Calculated properties

CuLiTe (P4/nmm, No. 129)
functional: r2SCAN+rVV10
G: 18 GPa
Young modulus: 47 GPa

InTi₂N MAX phase, N self-interstitial
functional: r²SCAN
binding energy (BE) of one additional N atom: 0.11 eV
volume occupied by a single inserted N atom: 13.2 Å³
M_tot(host cell + one N atom) − M_tot(host cell): 0.25 μB

(131)-oriented Co₅Fe surface (Cmmm, No. 65)
functional: PET-MAD
non-dissociative H₂O adsorption energy for structures optimised and evaluated with a machine-learning interatomic potential: -0.77 eV

Co₂HfSi₂ (I4/mmm, No. 139)
functional: r²SCAN
formation energy per atom: -0.69 eV per atom